[DFT-PBEsol] PtZnSeTe (P4/mmm), -1.2% uniaxial strain along [110]: DOS within ~0.2 eV of E_F = 0.328 states/eV per atom, mean carrier speed at the Fermi energy = 9.835 10⁵ m/s, E(ε) − E(0) = 1.805 meV atom⁻¹, uniaxial stress (tension positive) = -2.553 GPa
[GFN1-xTB (tight binding)] GeSi4C (Imm2), +2% uniaxial strain along [001], other dimensions held: DOS within ~0.2 eV of E_F = 0.043 states/eV per atom, E(ε) − E(0) = 3.589 meV atom⁻¹, uniaxial stress (tension positive) = 2.990 GPa
[DFT (LDA)] tetragonal rutile VO2 (remark: doubtful): DOS within ~0.2 eV of E_F = 0.804 states/eV per atom
[SCAN] hexagonal CoCuIn2 (P-6m2): DOS within ~0.2 eV of E_F = 0.415 states/eV per atom, mean carrier speed at the Fermi energy = 4.666 10⁵ m/s, DOS spin polarization near E_F = -19.83 %, largest atomic spin magnetic moment = 1.456 μ_B